{"compound": "Be16Si16BiAs31", "space_group": "C2", "method": "r2SCAN, without spin-orbit coupling, averaged at 300 K, over all directions", "direction-averaged hole mass [m₀]": 0.37}
{"compound": "Sr2GeS4", "space_group": "P2_1/m", "method": "r2SCAN, averaged at 300 K, over all directions", "direction-averaged hole mass [m₀]": 0.94}
{"compound": "PbGe4O9", "space_group": "C2", "method": "r2SCAN, averaged at 300 K, over all directions", "direction-averaged hole mass [m₀]": 4.56}
{"compound": "Sr2CaZr3O9", "space_group": "P4/mmm", "method": "r2SCAN+rVV10, averaged at 300 K", "direction-averaged hole mass [m₀]": 2.00}
{"compound": "wollastonite-type CaGeO3", "method": "r2SCAN, averaged at 300 K, over all directions", "direction-averaged hole mass [m₀]": 12.53}
{"compound": "CuHg2AlS4", "space_group": "I-4", "method": "r2SCAN, averaged at 300 K, over all directions", "direction-averaged hole mass [m₀]": 1.17}
{"compound": "ordered inverse spinel Zn2SnO4", "space_group": "P4_122", "method": "r2SCAN+rVV10, averaged at 300 K", "direction-averaged hole mass [m₀]": 3.39}
{"compound": "Tl2PbMo2O8", "space_group": "R-3m", "method": "r2SCAN+rVV10, without spin-orbit coupling, averaged at 300 K, over all directions", "direction-averaged hole mass [m₀]": 1.79}